Simulation summary

1. InAl4Sb5 (R3m, #160): PET-OMat-S (machine-learned potential) lowest optical phonon at the zone centre (negative if imaginary) 29.07 cm⁻¹, mean lattice thermal conductivity at 300 K 12.95 W/(m K), lattice thermal conductivity across the c axis at 300 K 15.44 W/(m K), lattice thermal conductivity along the c axis at 300 K 7.956 W/(m K), mean lattice thermal conductivity at 300 K with a single isotope of each element 13.13 W/(m K)
2. perovskite LaLuO3: GGA-PBEsol lowest optical phonon at the zone centre (negative if imaginary) 71.52 cm⁻¹, mean electronic relative permittivity 4.779, long-wavelength refractive index (mean over directions) 2.186
3. BaTiO3 (R-3), on the lattice of BaZrO3: GGA-PBEsol lowest optical phonon at the zone centre (negative if imaginary) 77.87 cm⁻¹, mean electronic relative permittivity 4.680, long-wavelength refractive index (mean over directions) 2.163, birefringence (extraordinary less ordinary index) -0.261; vs expt.: unstrained BaTiO3 (P4mm): electronic permittivity 5.8 (from n squared); unstrained BaTiO3 (perovskite): refractive index 2.4 (single crystal, n0); unstrained BaTiO3 (tetragonal, P4mm): size of the birefringence 0.055 (single crystal, at 589 nm, 298 K, optically negative, nc < na)
4. MgSc2GeO6 (R3, #146): r²SCAN lowest optical phonon at the zone centre (negative if imaginary) 207.8 cm⁻¹, mean electronic relative permittivity 3.983, long-wavelength refractive index (mean over directions) 1.996, birefringence (extraordinary less ordinary index) -0.052